[PBEsol ΔSCF on r²SCAN+rVV10 geometries] aminated m-HfO2(001) with 3.8 bridging NH2/nm² and 3.8 bridging OH/nm², surface Hf atom (bonded to 5 O and N, and to O of the adsorbate; 1.2 Å below the adsorbate-free surface's top heavy atom; one of 2 alike) beside reacted HCOOH (split into CHO2 (on Hf) and H (on N)), surface concentration Γ = 0.95 nm⁻² (remark: its lab check passed, but had no case like this; the surface is metastable, as it has a lower form; other products may be lower; less sure for a transition metal in a compound): Hf 4f7/2 chemical shift referenced to the substrate's own Hf 4f7/2 line = -0.01 eV